Simulation summary

Task: estimate the DFT (r2SCAN) result for TmHg(110) [Pm3̄m] (5.2 Å film).
Answer: calculated band gap E_g 0.00 eV

Task: estimate the DFT (r2SCAN) result for a neutral In antisite on the Ga site (site 1 of 5) in a sheet of InGa₅TeSe₅ (36-atom cell).
Answer: out-of-plane distance between the outermost atoms 5.256 Å, average outward displacement of the defect's nearest neighbors 0.153 Å and maximum change in position of a host atom 0.180 Å

Task: estimate the DFT (r2SCAN) result for Cd₅STe₄(010) [Cm] (6.8 Å film).
Answer: CBM depth below vacuum 3.68 eV

Task: estimate the DFT (r2SCAN) result for the (112̄0) surface of SrTiO₃ (STO) [R3̄] (8.0 Å film).
Answer: CBM depth below vacuum 2.14 eV
When SrTiO3 (Pm-3m) is measured, the electron affinity is 3.9 eV.